DFT results

AlV<sub>2</sub> [#63]; HISS; wavenumber of the lowest-lying optical phonon at the Brillouin zone centre (negative if imaginary): -172.4 cm⁻¹